Relaxed structures from a DFT study of an O vacancy near the interface of amorphous Al2O3 on monolayer MoS2

They can include metastable forms and reference structures, such as a clean host or a free molecule. Learned potentials proposed many of the starting structures, and made any amorphous part.

A periodic cell (Al60H8Mo16O93S32, charge +1, net moment 1 μB), relaxed in HSE06+D3(BJ):
209
Lattice="12.6898 0 0 0 10.9897 0 0 0 19.6064" pbc="T T T"
S 3.751 1.702 1.586
S 6.923 1.699 1.593
S 10.09 1.699 1.602
S 2.154 4.441 1.613
S 5.334 4.441 1.593
S 8.507 4.444 1.597
S 11.682 4.449 1.596
S 0.574 7.189 1.582
S 3.756 7.177 1.585
S 6.922 7.185 1.601
S 10.083 7.196 1.595
S 2.167 9.932 1.595
S 5.342 9.935 1.589
S 8.506 9.935 1.598
S 11.645 9.933 1.613
S 0.551 1.713 1.654
Mo 2.168 0.786 3.125
Mo 5.334 0.779 3.126
Mo 8.503 0.778 3.133
Mo 11.667 0.772 3.147
Mo 3.749 3.526 3.135
Mo 6.92 3.528 3.136
Mo 10.096 3.539 3.138
Mo 2.163 6.28 3.127
Mo 5.333 6.266 3.136
Mo 8.51 6.271 3.137
Mo 11.677 6.283 3.125
Mo 0.559 9.016 3.123
Mo 3.761 9.008 3.121
Mo 6.923 9.023 3.134
Mo 10.083 9.018 3.149
Mo 0.57 3.549 3.163
S 2.16 9.921 4.621
S 0.575 1.694 4.676
S 3.751 1.689 4.656
S 6.916 1.695 4.672
S 10.091 1.703 4.663
S 5.333 4.436 4.674
S 8.507 4.441 4.68
S 2.171 4.463 4.678
S 11.671 4.48 4.67
S 0.572 7.192 4.669
S 3.749 7.188 4.669
S 6.919 7.19 4.671
S 10.097 7.184 4.68
S 5.332 9.938 4.665
S 8.498 9.94 4.683
S 11.679 9.931 4.677
H 2.076 10.7 6.576
H 8.199 7.136 6.794
H 8.753 1.469 6.934
H 3.233 2.318 7.316
O 2.269 2.654 7.349
O 11.395 3.368 7.269
O 2.249 10.946 7.495
O 9.268 1.45 7.739
O 8.434 7 7.721
O 10.664 9.034 7.652
O 12.303 0.607 7.824
O 4.718 2.079 7.775
O 0.831 8.841 7.889
Al 11.011 1.861 7.963
O 6.69 4.588 8.029
O 3.953 4.863 8.019
O 1.049 5.353 8.037
Al 1.27 1.36 8.199
Al 10.157 7.501 8.178
Al 12.069 9.816 8.238
Al 2.358 4.138 8.342
Al 5.318 3.619 8.397
Al 12.273 4.325 8.369
Al 1.038 7.141 8.41
O 2.822 7.586 8.384
O 4.529 9.922 8.423
Al 2.575 9.434 8.494
Al 7.142 6.1 8.637
O 5.668 7.19 8.587
Al 5.162 0.649 8.682
Al 4.075 6.436 8.787
O 6.817 1.099 9.135
O 0.495 2.877 9.139
Al 8.56 1.41 9.416
Al 5.517 8.77 9.376
O 2.19 1.156 9.696
O 10.644 1.913 9.725
O 11.554 4.665 9.918
O 10.12 7.135 9.867
O 2.703 3.867 10.043
O 0.201 7.256 9.955
O 12.04 9.924 10.026
O 5.28 3.429 10.188
O 2.128 9.695 10.233
O 9.288 10.962 10.165
O 7.596 6.204 10.339
O 6.851 9.369 10.271
O 4.789 0.62 10.454
O 3.772 6.172 10.517
Al 1.687 2.583 10.598
O 8.002 2.558 10.657
Al 11.516 6.27 10.722
Al 11.035 0.221 10.765
Al 11.714 2.992 10.759
Al 3.081 0.209 10.931
Al 6.193 1.929 10.857
O 4.604 8.601 10.869
Al 0.553 8.809 10.903
Al 4.046 4.476 11.112
Al 8.191 10.065 11.154
O 12.4 1.248 11.345
Al 8.949 7.113 11.331
Al 3.427 7.551 11.63
O 0.544 3.325 11.779
Al 6.846 5.617 11.812
O 9.184 8.795 11.84
Al 5.587 9.956 11.756
O 7.001 0.178 11.999
O 2.536 1.709 12.071
Al 8.798 3.102 12.095
O 10.534 3.419 12.079
O 10.22 6.131 12.051
O 1.748 7.89 12.065
O 12.551 5.702 12.229
O 5.32 4.989 12.308
O 12.06 8.427 12.307
O 3.88 10.41 12.384
O 10.552 10.807 12.487
O 5.831 2.289 12.611
O 2.882 4.373 12.591
O 7.686 4.307 12.691
Al 0.669 1.623 12.83
O 7.758 6.786 12.761
Al 0.995 4.46 13.082
Al 10.927 4.888 13.079
Al 0.45 7.156 13.105
Al 10.576 9.117 13.084
O 8.762 1.776 13.211
O 6.174 9.012 13.164
O 3.995 7.137 13.299
O 1.334 0.059 13.629
Al 7.031 1.242 13.618
Al 3.167 2.714 13.592
Al 10.28 1.053 13.684
Al 6.057 3.814 13.69
Al 3.075 10.827 13.827
Al 3.39 5.589 13.989
O 11.962 1.558 14.052
O 1.439 2.872 14.089
Al 8.095 5.708 14.12
O 1.567 5.889 14.09
Al 4.887 8.399 14.157
O 12.169 4.352 14.286
O 9.623 4.783 14.299
O 4.301 3.882 14.464
O 9.425 8.628 14.47
O 3.669 1.291 14.617
O 12.085 7.14 14.625
O 6.827 2.606 14.811
O 6.533 5.243 14.801
Al 7.466 9.137 14.756
O 11.665 9.741 14.796
O 6.915 10.89 14.786
O 3.616 9.5 14.87
Al 0.214 10.956 14.992
O 9.762 0.432 15.198
Al 12.558 2.829 15.364
O 6.001 8.248 15.482
Al 0.015 5.644 15.654
O 8.444 6.544 15.726
O 3.63 5.869 15.778
Al 10.087 7.137 15.76
Al 12.521 8.375 15.925
Al 9.881 4.348 16.029
O 1.123 9.626 16.044
Al 9.996 9.804 16.006
O 0.482 1.273 16.19
O 10.776 2.82 16.211
Al 4.391 4.332 16.238
Al 4.05 1.429 16.367
O 0.646 4.112 16.449
O 10.979 5.682 16.379
Al 2.837 9.523 16.449
O 8.221 9.624 16.413
Al 7.036 0.016 16.626
Al 6.991 2.743 16.572
Al 7.061 5.495 16.59
O 0.943 7.003 16.578
Al 9.825 1.395 16.664
O 10.893 8.367 16.721
O 5.701 1.304 16.85
O 3.326 3.003 16.778
O 8.308 4.117 16.765
O 5.878 4.076 17.036
O 2.973 0.189 17.144
O 8.132 1.431 17.117
Al 2.613 6.614 17.067
Al 5.539 8.074 17.169
O 3.602 8.146 17.266
O 10.553 10.982 17.45
Al 1.332 0.786 17.626
Al 1.946 3.815 17.581
O 6.282 6.644 17.65
O 5.927 9.776 17.676
H 11.311 10.823 18.036
O 2.61 5.28 18.149
H 5.44 10.203 18.384
O 1.499 2.353 18.513
O 0.345 10.764 18.591
H 0.647 10.152 19.259
H 1.039 2.341 19.368

A periodic cell (Al60H8Mo16O93S32), relaxed in HSE06+D3(BJ):
209
Lattice="12.6898 0 0 0 10.9897 0 0 0 19.6064" pbc="T T T"
S 0.282 1.79 1.614
S 3.482 1.772 1.562
S 6.646 1.77 1.557
S 9.816 1.772 1.565
S 1.876 4.514 1.587
S 5.056 4.514 1.561
S 8.229 4.516 1.558
S 11.41 4.518 1.562
S 0.302 7.26 1.552
S 3.479 7.251 1.563
S 6.642 7.259 1.567
S 9.81 7.269 1.559
S 1.905 9.999 1.582
S 5.067 10.004 1.562
S 8.23 10.008 1.562
S 11.379 10.011 1.571
Mo 11.395 0.849 3.111
Mo 1.894 0.862 3.098
Mo 5.063 0.851 3.096
Mo 8.226 0.852 3.097
Mo 0.294 3.619 3.134
Mo 3.475 3.599 3.107
Mo 6.644 3.599 3.1
Mo 9.819 3.611 3.099
Mo 5.059 6.338 3.106
Mo 8.231 6.344 3.097
Mo 1.887 6.351 3.103
Mo 11.403 6.352 3.09
Mo 0.283 9.088 3.091
Mo 3.49 9.078 3.102
Mo 6.65 9.093 3.104
Mo 9.812 9.097 3.109
S 0.3 1.768 4.649
S 3.483 1.761 4.627
S 6.644 1.767 4.638
S 9.808 1.778 4.63
S 5.061 4.507 4.645
S 8.23 4.514 4.64
S 11.39 4.547 4.638
S 0.293 7.264 4.638
S 3.475 7.255 4.647
S 6.647 7.259 4.641
S 9.821 7.261 4.633
S 1.878 9.995 4.592
S 5.064 10.011 4.64
S 8.229 10.015 4.647
S 11.401 10.009 4.643
S 1.894 4.528 4.654
H 2.023 10.588 6.593
H 8.292 6.986 6.785
H 9.191 2.026 7.097
H 3.205 2.35 7.296
O 2.24 2.628 7.349
O 11.458 3.496 7.347
O 2.351 10.879 7.455
O 10.756 8.883 7.599
O 8.475 6.88 7.724
O 4.731 2.003 7.772
O 12.411 0.574 7.858
O 9.551 1.64 7.897
O 0.893 8.838 7.887
O 6.582 4.545 8.037
Al 11.816 5.039 8.03
O 0.989 5.409 8.028
O 3.798 4.756 8.126
Al 10.311 7.301 8.127
Al 1.401 1.268 8.224
Al 11.374 2.025 8.213
Al 12.084 9.766 8.221
Al 5.202 3.572 8.411
Al 1.086 7.15 8.436
O 2.872 7.565 8.404
Al 2.08 4.038 8.49
Al 2.648 9.4 8.505
O 4.585 9.868 8.452
Al 7.142 6.036 8.623
O 5.66 7.113 8.611
Al 5.192 0.6 8.701
Al 4.051 6.345 8.811
O 6.865 1.055 9.114
O 0.552 2.727 9.185
Al 8.583 1.38 9.384
Al 5.568 8.701 9.392
O 2.433 1.089 9.66
O 11.624 4.836 9.835
O 10.149 7.182 9.882
O 10.969 1.907 9.971
O 0.294 7.3 10.003
O 12.073 9.863 10
O 9.414 0.025 10.143
O 5.238 3.334 10.201
O 2.599 3.765 10.168
O 6.927 9.335 10.247
O 7.64 6.149 10.317
O 2.222 9.646 10.256
O 4.914 0.512 10.511
O 8.061 2.555 10.62
O 3.754 6.123 10.554
Al 1.638 2.337 10.65
Al 11.812 3.307 10.675
Al 11.57 6.392 10.746
Al 11.301 0.266 10.8
Al 6.247 1.902 10.853
O 4.698 8.541 10.91
Al 0.634 8.85 10.924
Al 3.18 0.139 10.971
Al 4.006 4.404 11.116
Al 8.289 10.084 11.069
Al 8.981 7.12 11.301
O 0.265 0.855 11.378
Al 3.478 7.527 11.653
Al 5.688 9.937 11.747
O 0.513 3.2 11.836
Al 6.877 5.585 11.789
O 9.216 8.812 11.823
O 7.12 0.154 11.989
Al 8.883 3.106 12.048
O 10.584 3.554 12.006
O 2.667 1.655 12.143
O 10.299 6.248 12.112
O 1.813 7.903 12.127
O 12.618 5.675 12.23
O 5.359 4.926 12.279
O 12.115 8.405 12.311
O 3.968 10.338 12.432
O 10.702 10.808 12.474
O 5.937 2.255 12.613
O 2.908 4.352 12.645
O 7.754 4.294 12.673
O 7.786 6.772 12.727
Al 0.802 1.513 12.909
Al 10.598 9.089 13.001
Al 1.038 4.403 13.084
Al 10.989 4.938 13.082
Al 0.51 7.139 13.117
O 8.886 1.786 13.179
O 6.26 9.004 13.181
O 4.058 7.109 13.329
Al 7.148 1.23 13.6
Al 3.241 2.689 13.621
Al 10.374 1.022 13.686
Al 6.134 3.79 13.674
O 1.468 0.018 13.791
Al 3.201 10.816 13.877
Al 3.426 5.568 14.011
O 12.047 1.53 14.063
O 1.513 2.835 14.127
Al 8.158 5.707 14.088
O 1.598 5.857 14.123
Al 4.96 8.388 14.158
O 12.223 4.33 14.288
O 9.687 4.789 14.293
O 9.515 8.634 14.441
O 4.383 3.86 14.473
O 12.138 7.129 14.643
O 3.783 1.284 14.662
Al 7.536 9.13 14.735
O 6.933 2.596 14.802
O 6.605 5.228 14.787
O 6.999 10.89 14.78
O 3.713 9.486 14.929
O 11.761 9.736 14.897
Al 0.313 10.924 15.095
O 9.822 0.411 15.186
Al 12.631 2.812 15.366
O 6.078 8.231 15.483
Al 0.101 5.625 15.643
O 8.517 6.55 15.693
Al 10.179 7.107 15.728
O 3.679 5.832 15.804
Al 9.96 4.33 16.012
Al 12.583 8.357 15.969
Al 10.082 9.777 15.993
O 0.546 1.276 16.242
O 10.846 2.798 16.202
Al 4.477 4.308 16.233
O 1.197 9.602 16.176
Al 4.131 1.419 16.409
O 11.057 5.653 16.377
O 8.297 9.607 16.398
O 0.722 4.096 16.455
Al 2.924 9.51 16.5
Al 7.121 0.004 16.616
Al 7.079 2.734 16.562
Al 7.148 5.489 16.567
O 1.011 6.982 16.592
Al 9.899 1.372 16.651
O 10.94 8.325 16.74
O 3.408 2.997 16.815
O 8.39 4.114 16.758
O 5.788 1.294 16.864
O 5.964 4.065 17.029
O 8.212 1.421 17.116
Al 2.679 6.596 17.094
O 3.049 0.186 17.197
Al 5.625 8.057 17.169
O 3.685 8.119 17.3
O 10.616 10.965 17.449
Al 2.015 3.811 17.596
O 6.372 6.627 17.645
Al 1.401 0.782 17.671
O 6.008 9.76 17.678
H 11.387 10.832 18.026
O 2.652 5.277 18.193
H 5.522 10.188 18.387
O 1.568 2.357 18.551
O 0.356 10.825 18.649
H 0.633 10.114 19.221
H 1.016 2.373 19.348

A periodic cell (Al60H8Mo16O94S32), relaxed in r2SCAN+rVV10:
210
Lattice="12.6898 0 0 0 10.9897 0 0 0 19.6064" pbc="T T T"
S 4.444 1.008 1.503
S 7.62 1.01 1.496
S 10.798 1.016 1.511
S 2.874 3.779 1.502
S 6.034 3.762 1.482
S 9.213 3.757 1.487
S 12.38 3.774 1.51
S 1.276 6.532 1.514
S 4.443 6.518 1.49
S 7.618 6.508 1.482
S 10.795 6.518 1.494
S 12.38 9.249 1.543
S 2.857 9.26 1.522
S 6.025 9.257 1.498
S 9.209 9.263 1.489
S 1.29 1.004 1.561
Mo 7.622 2.852 3.044
Mo 6.028 5.592 3.043
Mo 9.21 5.59 3.04
Mo 7.622 8.346 3.039
Mo 2.877 0.097 3.087
Mo 6.033 0.099 3.059
Mo 9.206 0.098 3.058
Mo 12.37 0.101 3.083
Mo 4.457 2.849 3.052
Mo 1.292 2.866 3.064
Mo 10.794 2.852 3.063
Mo 2.867 5.608 3.058
Mo 12.381 5.609 3.062
Mo 1.277 8.344 3.089
Mo 4.452 8.338 3.066
Mo 10.778 8.341 3.065
S 1.27 1.036 4.615
S 4.461 1.024 4.626
S 7.62 1.024 4.61
S 10.78 1.026 4.627
S 2.882 3.781 4.608
S 6.038 3.765 4.607
S 9.203 3.768 4.609
S 12.393 3.774 4.608
S 1.276 6.51 4.635
S 4.457 6.506 4.619
S 7.618 6.509 4.584
S 10.776 6.506 4.611
S 2.873 9.251 4.642
S 6.044 9.254 4.615
S 9.191 9.256 4.614
S 12.36 9.255 4.637
H 1.726 10.858 6.604
H 8.216 6.979 6.761
H 8.66 1.657 6.912
H 3.005 2.476 7.322
O 11.171 3.695 7.27
O 2.037 2.799 7.368
O 2.05 0.095 7.484
O 9.162 1.717 7.729
O 11.474 6.719 7.733
O 8.364 7.042 7.72
O 10.379 9.303 7.665
O 12.112 0.829 7.791
O 4.523 2.234 7.779
O 0.553 9.059 7.883
Al 10.915 2.176 8.009
O 6.476 4.756 7.997
O 3.704 4.995 8.049
O 0.891 5.504 8.052
Al 11.826 5.006 8.16
Al 10.06 7.707 8.208
Al 11.81 10.057 8.23
Al 1.082 1.514 8.253
Al 0.565 7.299 8.31
O 2.543 7.751 8.314
Al 5.089 3.798 8.392
Al 2.071 4.268 8.409
O 4.361 10.088 8.42
Al 2.311 9.549 8.472
Al 6.952 6.266 8.616
O 5.445 7.334 8.579
Al 4.991 0.802 8.682
Al 3.792 6.61 8.75
O 6.656 1.275 9.122
O 0.281 2.944 9.228
Al 8.407 1.619 9.388
Al 5.327 8.922 9.37
O 2.091 1.297 9.697
O 10.476 2.129 9.755
O 11.377 4.92 9.883
O 9.926 7.389 9.912
O 0.033 7.47 10.016
O 11.838 10.128 10.024
O 2.497 3.993 10.098
O 9.123 0.182 10.158
O 5.093 3.606 10.191
O 1.95 9.841 10.241
O 7.406 6.387 10.323
O 6.678 9.533 10.26
O 4.649 0.757 10.483
O 3.54 6.36 10.512
Al 1.479 2.685 10.625
O 7.824 2.759 10.642
Al 11.6 3.264 10.659
Al 11.332 6.503 10.743
Al 10.874 0.45 10.776
Al 2.925 0.344 10.938
Al 6.022 2.117 10.853
O 4.433 8.773 10.886
Al 0.364 9.011 10.909
Al 3.834 4.661 11.112
Al 8.013 10.268 11.123
Al 8.753 7.32 11.328
O 12.3 1.381 11.364
Al 3.221 7.743 11.632
O 0.36 3.507 11.814
Al 6.646 5.807 11.795
Al 5.416 10.142 11.751
O 8.975 9.005 11.861
O 6.839 0.368 12.004
O 10.38 3.629 12.043
O 2.366 1.872 12.114
Al 8.639 3.312 12.07
O 10.021 6.341 12.083
O 1.56 8.113 12.134
O 5.125 5.171 12.309
O 12.361 5.907 12.265
O 11.856 8.639 12.338
O 3.7 10.565 12.417
O 10.369 0.031 12.503
O 5.649 2.477 12.621
O 2.685 4.587 12.63
O 7.504 4.503 12.687
O 7.548 6.985 12.757
Al 0.48 1.807 12.862
Al 0.806 4.658 13.097
Al 10.741 5.074 13.082
Al 0.248 7.374 13.14
Al 10.355 9.321 13.07
O 8.581 2 13.214
O 5.996 9.21 13.185
O 3.804 7.325 13.32
Al 6.856 1.439 13.625
Al 2.98 2.903 13.611
O 1.146 0.243 13.682
Al 10.089 1.262 13.702
Al 5.873 4.009 13.695
Al 2.889 0.025 13.851
Al 3.184 5.792 14.025
O 11.772 1.756 14.089
O 1.257 3.064 14.13
Al 7.91 5.905 14.112
O 1.357 6.086 14.152
Al 4.697 8.596 14.168
O 11.976 4.546 14.313
O 9.432 4.962 14.313
O 4.118 4.069 14.495
O 9.236 8.837 14.486
O 3.48 1.479 14.658
O 11.879 7.352 14.672
O 6.72 0.103 14.805
O 6.646 2.806 14.832
O 6.348 5.44 14.815
Al 7.272 9.33 14.761
O 3.438 9.699 14.918
O 11.468 9.955 14.878
Al 0.028 0.167 15.04
O 9.547 0.637 15.213
Al 12.378 3.03 15.388
O 5.808 8.429 15.502
Al 12.527 5.845 15.672
O 8.262 6.748 15.727
O 3.429 6.055 15.831
Al 9.916 7.332 15.768
Al 9.697 4.542 16.047
Al 12.324 8.584 15.983
Al 9.802 10.005 16.032
O 0.943 9.822 16.097
O 0.301 1.478 16.233
O 10.593 3.015 16.247
Al 4.207 4.517 16.26
Al 3.849 1.62 16.406
O 10.795 5.873 16.407
O 8.018 9.816 16.439
O 0.461 4.316 16.482
Al 2.654 9.718 16.496
Al 6.842 0.216 16.645
Al 6.803 2.95 16.596
Al 6.885 5.707 16.602
O 0.748 7.206 16.631
Al 9.626 1.595 16.683
O 3.134 3.198 16.836
O 8.124 4.322 16.794
O 10.686 8.56 16.769
O 5.504 1.51 16.883
O 7.934 1.634 17.148
O 5.693 4.287 17.067
Al 2.418 6.809 17.123
O 2.777 0.387 17.218
Al 5.355 8.274 17.195
O 3.419 8.338 17.318
O 10.326 0.19 17.487
Al 1.75 4.017 17.619
Al 1.121 0.977 17.682
O 6.12 6.855 17.689
O 5.714 9.993 17.688
H 11.132 0.044 18.023
O 2.396 5.481 18.224
H 5.153 10.462 18.315
O 1.253 2.562 18.561
O 0.062 10.942 18.556
H 0.23 10.283 19.232
H 0.652 2.676 19.313
